Simulation summary

Formula  Case  Functional  Complexity factor with 10²⁰ electrons per cm³ at 300 K  Ratio of the best axis's peak power factor with electrons at 300 K to the worst axis's at that doping  Complexity factor with 10²⁰ holes per cm³ at 300 K  Ratio of the best axis's peak power factor with holes at 300 K to the worst axis's at that doping
sulvanite-type Cu$_3$NbS$_4$  temperature: 300, doping: 20  r²SCAN  3.0  1.0  2.7  1.0